DFT results

surface dissociation step Ti(CH3)Cl2* + * → Ti(CH3)Cl* + Cl* on Si/Ti-terminated Ti5Si3(0001) by rev-vdW-DF2 (remark: the program warned about an electronic state) → breaking Ti-Cl bond distance at the TS 2.94 Å, ν‡ (magnitude of the imaginary frequency, fixed slab) 94 1/cm, net adsorbate charge at the transition state from Bader analysis -0.60 e, ΔE_ZPE‡ for the forward reaction -0.01 eV
elementary step Ti(CH3)Cl3(ads) + H(ads) → Ti(CH3)Cl2(ads) + HCl(ads) on C54-TiSi2(111) (Si termination) precovered with 17.6 H nm⁻², 1.36 nm² cell by rev-vdW-DF2 (remark: the layer has a lower arrangement that the search missed; the barrier may be far too high, as the path may not begin at the reactant's lowest pose; the surface itself rearranges; the layer rearranges into a higher form than its reference, and a lower one may exist; the search may have missed a lower arrangement of the layer; may include a further rebuilding of the surface) → breaking Ti-Cl bond distance at the TS 4.21 Å, Cl···H distance in the TS geometry (bond making) 1.61 Å, ν‡ (magnitude of the imaginary frequency, fixed slab) 95 1/cm, net adsorbate charge at the transition state from Bader analysis -0.83 e, ΔE_ZPE‡ for the forward reaction -0.14 eV